Calculated properties

| compound | case | functional | remark | result |
|---|---|---|---|---|
| amorphous In-Zn oxide (In:Zn = 5:1) | In atom (bonded to 6 O; 3.80 Å from the defect) at an O vacancy with one H 2.3 Å away (charge -1; as H on metal; the missing O was bonded to 1 In and 2 Zn; the metals nearest to the vacant site are Zn at 1.5 Å, Zn at 1.6 Å, In at 1.8 Å, In at 3.0 Å and In at 3.7 Å) | HSE06 on r²SCAN geometries | such values missed their lab check, which had only other elements; a learned potential made the glass; it may ionize in a larger cell; metals trap two of the electrons, and in HSE06 such forms are almost never as stable as charge +1; the sign means little, as η is near 1 | C_Q(¹¹⁵In) -248 MHz |
| amorphous indium gallium oxide with an atomic In:Ga ratio of 1:2 | In atom (bonded to 5 O at 2.09 to 2.21 Å), quenched sample no. 5, free of defects | r2SCAN | such values missed their lab check, which had only other elements; a learned potential made the glass | C_Q(¹¹⁵In) 336 MHz; quadrupolar asymmetry parameter ηQ 0.43 |
| a-InGaZnO (In:Ga:Zn = 5:1:3) | In atom (bonded to 5 O; to 6 O without the defect; 2.64 Å from the defect) at an O vacancy (charge +2; the missing O was bonded to 3 In and 1 Zn; nearest metals Zn at 2.1 Å, In at 2.5 Å, In at 2.6 Å, In at 2.8 Å and Zn at 3.1 Å) | HSE06 on r²SCAN geometries | such values missed their lab check, which had only other elements; a learned potential made the glass; includes a lasting rearrangement of the glass | C_Q(¹¹⁵In) -266 MHz |
| amorphous In-Ga-Zn oxide (In:Ga:Zn = 1:3:2) | In atom (bonded to 5 O; 3.60 Å from the defect) at interstitial H (charge +1; as a hydroxyl; nearest metals Ga at 2.5 Å, Ga at 2.5 Å, Ga at 3.3 Å, Zn at 3.4 Å and Ga at 3.5 Å) | r2SCAN | such values missed their lab check, which had only other elements; a learned potential made the glass | C_Q(¹¹⁵In) -141 MHz; quadrupolar asymmetry parameter ηQ 0.80 |
| amorphous In-Zn oxide (In:Zn = 1:3) | In atom (bonded to 5 O; 2.98 Å from the defect) at interstitial H (charge -1; as H on metal; nearest metals Zn at 1.6 Å, Zn at 1.7 Å, In at 3.0 Å, Zn at 3.0 Å and In at 3.1 Å) | HSE06 on r²SCAN geometries | such values missed their lab check, which had only other elements; a learned potential made the glass; the structure isn't a minimum in HSE06; usually not the lowest form at this charge | C_Q(¹¹⁵In) 229 MHz |
| a-InGaZnO (In:Ga:Zn = 2:1:2) | In atom (bonded to 6 O at 2.06 to 2.53 Å), quenched sample no. 5, free of defects | r2SCAN | such values missed their lab check, which had only other elements; a learned potential made the glass | C_Q(¹¹⁵In) -195 MHz; quadrupolar asymmetry parameter ηQ 0.65 |
| amorphous indium gallium oxide with an atomic In:Ga ratio of 1:1 | In atom (neighbours O at 2.12, 2.14, 2.15 and 2.23 Å; H at 1.80 Å; nearest metal In at 3.24 Å; 1.8 Å from the defect) at an O vacancy holding two H (charge 0; as two H on metals; the missing O was bonded to 2 In and 2 Ga; nearest metals Ga at 2.2 Å, Ga at 2.2 Å, In at 2.3 Å, In at 2.8 Å and In at 3.4 Å) | LAK on r²SCAN geometries | such values missed their lab check, which had only other elements; a learned potential made the glass | C_Q(¹¹⁵In) 263 MHz; quadrupolar asymmetry parameter ηQ 0.82 |
| amorphous In-Ga-Zn oxide (In:Ga:Zn = 4:1:1) | In atom (bonded to 5 O at 2.08 to 2.17 Å), defect-free, quenched sample 5 | r2SCAN | such values missed their lab check, which had only other elements; a learned potential made the glass | C_Q(¹¹⁵In) 371 MHz; quadrupolar asymmetry parameter ηQ 0.16 |